Simulation summary

Fe2Pd (C2/c, monoclinic) by MACE-MPA-0 (machine-learned potential) => Voigt–Reuss–Hill shear modulus 38.73 GPa, polycrystalline Young's modulus (Hill) 106.8 GPa, Poisson's ratio (Voigt–Reuss–Hill average) 0.378, v_L (polycrystal) 4.680 km/s, transverse sound velocity v_t of the polycrystalline aggregate 2.074 km/s, θ_D^el 293.3 K
antifluorite potassium telluride by PET-OMat-S (machine-learned potential) => Voigt–Reuss–Hill shear modulus 6.83 GPa, polycrystalline Young's modulus (Hill) 17.41 GPa, elastic modulus C11 22.78 GPa, elastic modulus C12 7.95 GPa, elastic modulus C44 6.46 GPa, Poisson's ratio (Voigt–Reuss–Hill average) 0.275